First-principles data

At the vdW-DF-cx level, Hf substituting for Sc in YScIn2N4 [C2/m] (1 in 4) (remark: doubtful: it includes the strain energy of another functional's geometry) shows a ΔE_sub of 0.32 eV.
At the DFT-HSE06 level, the (110) surface of orthorhombic InGeI3 [Cmcm, no. 63] (t_film = 4.1 Å) (remark: doubtful: the cell's symmetry or starting geometry may have kept it from a lower structure) shows a calculated E_gap of 1.77 eV.